CuGa2AsTe2 in F222 | HSE06 | calculated E$_g$ 0.87 eV
Ba$_4$Au$_3$ in C2/m | PBEsol+D3(BJ) (remark: doubtful: it includes the strain energy of another functional's geometry) | formation energy per atom -0.44 eV per atom